adsorbate-free β-Si3N4(0001), N atom (bonded to 2 C and Hf, and to Si of the surface; one of 2 alike) of intact adsorbed HfCp(NMe2)3, coverage 0.67 × 10¹⁴ cm⁻² | r2SCAN ΔSCF on r2SCAN+rVV10 geometries (remark: its lab check passed, but had no case like this; the surface is metastable, as it has a lower form; partly dissociated, with a bond stretched by over 18%; at best metastable, as a reacted form is lower) | E_B(N 1s) (adsorbate-free surface E_vac = 0, calibrated to one experimental line): 404.77 eV | ΔE_B(N 1s) relative to the substrate line: 2.13 eV | ΔBE_initial(N 1s) vs. substrate peak: 1.93 eV | final-state contribution to the N 1s core-level shift relative to the substrate peak: 0.20 eV
amorphous HfO2 surface with OH at an areal density of 6.7 nm⁻², N atom (in a molecule with no bond to the surface; bonded to H and 2 Si; accepting an H bond from O, donating an H bond to O) of intact adsorbed SiMe3(NHSiMe3), coverage 0.84 × 10¹⁴ cm⁻² | HSE06 ΔSCF on r2SCAN+rVV10 geometries (remark: its lab check passed, but had no case like this; one small patch, and a learned potential made the glass) | E_B(N 1s) (adsorbate-free surface E_vac = 0, calibrated to one experimental line): 402.65 eV
clean c-TaN(100) with a distorted structure, N atom (bonded to 2 C and Ta, and to Ta of the surface; N-C 1.47 Å, N-Ta 2.49 Å, N-surface Ta 2.23 Å) of intact adsorbed Ta(NMe2)5, coverage 0.65 × 10¹⁴ cm⁻² | r2SCAN ΔSCF on r2SCAN+rVV10 geometries (remark: its lab check passed, but had no case like this; the thin slab distorts; the surface is metastable, as it has a lower form; partly dissociated, with a bond stretched by over 18%; the slab is probably too thin, so it may be 0.4 eV off) | N 1s binding energy (referenced to the Fermi level, calibrated to one measured line): 398.88 eV | ΔE_B(N 1s) relative to the substrate line: 0.46 eV | ΔBE_initial(N 1s) vs. substrate peak: -0.74 eV | final-state contribution to the N 1s core-level shift relative to the substrate peak: 1.20 eV
clean Pt(111), N atom (in C6H14NSi; bonded to 2 C and Si) of reacted SiH3(NiPr2) (split into C6H14NSi (on Pt) and 3 × H (on Pt)), coverage 0.94 × 10¹⁴ cm⁻² | PBEsol ΔSCF on r2SCAN+rVV10 geometries (remark: its lab check passed, but had no case like this; other products may be lower) | N 1s binding energy (referenced to the Fermi level, calibrated to one measured line): 397.94 eV
NH2-terminated α-cristobalite SiO2(101) (4.9 NH2/nm²), surface N atom (bonded to 2 H and Si, and to Al of the adsorbate; donating an H bond to N; 0.4 Å below the adsorbate-free surface's top heavy atom) beside the adsorbed product of the step N-H* + AlCl3 → N-AlCl2* + HCl, coverage 0.61 × 10¹⁴ cm⁻² | PBEsol ΔSCF on r2SCAN+rVV10 geometries (remark: its lab check passed, but had no case like this; one of several forms of this termination; the surface is metastable, as it has a lower form; the product may have lower forms) | E_B(N 1s) (adsorbate-free surface E_vac = 0, calibrated to one experimental line): 404.40 eV
hydroxyl-covered m-ZrO2(-111) with terminal OH at 2.3/nm², bridging OH at 2.3/nm² and H2O at 2.3/nm², N atom (in C9H24HfN3; bonded to 2 C and Hf, and to Zr of the surface) of the adsorbed product of the step O-H* + Hf(NEtMe)4 → O-Hf(NEtMe)3* + HNEtMe, coverage 0.75 × 10¹⁴ cm⁻² | r2SCAN ΔSCF on r2SCAN+rVV10 geometries (remark: its lab check passed, but had no case like this; the product may have lower forms) | E_B(N 1s) (adsorbate-free surface E_vac = 0, calibrated to one experimental line): 402.48 eV